At the optB86b-vdW level, Y<sub>3</sub>C<sub>2</sub> (P-3m1) shows a calculated band gap of 0.00 eV.
According to DFT-HSE06, CuFe2GaTe4 (I-42m) has a net moment of 0.00 μB per atom.
According to DFT-r2SCAN, VMo<sub>3</sub> (Fm-3m) has a shear modulus of 109 GPa and a Young's modulus of 287 GPa.
At the DFT-r2SCAN level, MnGa<sub>2</sub> (P4/mmm) shows a density of 6.60 g/cm³, an energy above competing phases of 19 meV/atom, a cohesive energy of 3.13 eV/atom and a states at Fermi level of 0.50 per eV per atom.
According to derived from AFQMC on cohesion (with the RPA's size correction), Cs2SiO2S (C2/m) has a correlation contribution to the cohesive energy of 1.63 eV per atom.
According to DFT-HSE06, Mg2GeSiN4 (Pc) has an energy of formation of -0.94 eV per atom.
At the r2SCAN+rVV10 level, the (101) chalcopyrite ZnGeSb<sub>2</sub> surface (remark: may be polar) shows a surface energy of 0.76 J/m².
At the DFT-r2SCAN level, TiSn<sub>4</sub>O<sub>10</sub> (P-1) shows a shear modulus of 102 GPa and a Young's modulus of 264 GPa.